Within DFT (r2SCAN), SrAu₅Si₂Bi (space group #123) is found to have a nearest neighbours (Au–Si) of 2.36 Å, a nearest neighbours (Au–Bi) of 3.00 Å and a nearest neighbours (Sr–Au) of 3.27 Å. MgMn₃Te₄ (space group #115) was studied in r2SCAN+rVV10, where its elastic constant (C11) equals 59.9 GPa, its elastic constant (C12) equals 27.3 GPa, its elastic constant (C13) equals 36.5 GPa, its elastic constant (C33) equals 51.7 GPa, its elastic constant (C44) equals 16.5 GPa and its elastic constant (C66) equals 7.7 GPa.